DFT results

Q: What does r²SCAN+D3(BJ) give for AlInNSb in P3m1 (remark: doubtful)?
A: The average v$_{F}$ is 4.363 10⁵ m/s.

Q: What does MACE-MPA-0 (machine-learned potential) give for ordered PbZr$_{0.5}$Ti$_{0.5}$O$_{3}$ in Amm2 (remark: without LO-TO splitting)?
A: The highest-frequency Γ mode without LO–TO splitting is 786 1/cm.